{"compound": "SnGeSe4", "space_group": "P1, No. 1", "method": "HSE", "theoretical width of the largest electronic gap close to EF [eV]": 2.370, "theoretical E_gap (HOMO-LUMO) [eV]": 2.370}
{"compound": "Rb4KNaSb2", "space_group": "P-6m2", "method": "HSEsol", "theoretical width of the largest electronic gap close to EF [eV]": 0.645, "theoretical E_gap (HOMO-LUMO) [eV]": 0.645}
{"compound": "Hf3AlN", "space_group": "Cmcm, No. 63", "system": "Co_Al defect, 1/6 substitution", "method": "GGA-PBEsol", "DOS within ~0.4 eV of EF [states/eV per atom]": 0.568}
{"compound": "Sc7As2Te2", "space_group": "Imm2, No. 44", "system": "neutral Vac_Te defect (7-fold site), calculated in a cell of 33 atoms", "method": "HSE", "remark": "doubtful: the average over energy may be far from the value at the Fermi level itself, and can even change the other way", "DOS within ~0.4 eV of EF [states/eV per atom]": 0.577}